| crystal | symmetry | case | method | remark | result |
|---|---|---|---|---|---|
| tetragonal Pt3Al | P4/mbm, #127 | gallium incorporated on the aluminum sublattice (GaAl), 1 in every 8 substituted | r2SCAN+SOC | - | density of states within about 0.4 eV of the Fermi energy 0.521 states/eV per atom |
| BaCaIr2O8 | C2, #5 | - | r2SCAN | - | density of states within about 0.4 eV of the Fermi energy 0.432 states/eV per atom; DOS spin polarization near EF 67.60 %; highest spin magnetic moment among all atomic sites 0.551 μ_B |
| Sc2AgGa | P4/mmm, #123 | tin incorporated on the gallium sublattice (SnGa), 1 in every 8 substituted | r2SCAN | - | density of states within about 0.4 eV of the Fermi energy 0.674 states/eV per atom |
| ordered Zr0.5Ti0.5As | R3m, #160 | neutral zirconium-on-arsenic antisite (ZrAs) (6-fold site), cell size N_atoms = 28 | GAM | - | density of states within about 0.4 eV of the Fermi energy 0.593 states/eV per atom |
| SrMg5Zn2 | Immm | Cu substituting for Mg (10-fold site), 1 in 15 | HSE06 | - | density of states within about 0.4 eV of the Fermi energy 0.417 states/eV per atom |
| RhPt4 | I4/m | - | MVS | doubtful: the average over energy may be far from the value at the Fermi level itself, and can even change the other way | density of states within about 0.4 eV of the Fermi energy 1.520 states/eV per atom |
| Hf2MnRh | P4/mmm, #123 | neutral manganese-on-rhodium antisite (MnRh), cell size N_atoms = 32 | HSE12s | - | density of states within about 0.4 eV of the Fermi energy 0.220 states/eV per atom |
| CaLaAgSi3 | Fmmm, #69 | neutral lanthanum vacancy (VLa), cell size N_atoms = 24 | LDA | - | density of states within about 0.4 eV of the Fermi energy 0.310 states/eV per atom |
| Fe2Pt3Ni3 | Pmmm, #47 | - | optPBE-vdW | - | density of states within about 0.4 eV of the Fermi energy 1.007 states/eV per atom; DOS spin polarization near EF -51.69 %; highest spin magnetic moment among all atomic sites 3.038 μ_B |
| MnNiGe | Cmcm, #63 | - | HSE06 | - | density of states within about 0.4 eV of the Fermi energy 0.297 states/eV per atom; DOS spin polarization near EF -20.88 %; highest spin magnetic moment among all atomic sites 3.971 μ_B |
| Sc4ZrAg3 | P4/mmm, #123 | - | PBEsol | - | density of states within about 0.4 eV of the Fermi energy 1.091 states/eV per atom |
| CdO | Fm-3m, #225 | nickel incorporated on the cadmium sublattice (NiCd), 1 in every 16 substituted | PBEsol | - | density of states within about 0.4 eV of the Fermi energy 0.229 states/eV per atom; DOS spin polarization near EF -19.98 %; net spin magnetization integrated over the cell 2.058 μ_B; highest spin magnetic moment among all atomic sites 1.530 μ_B |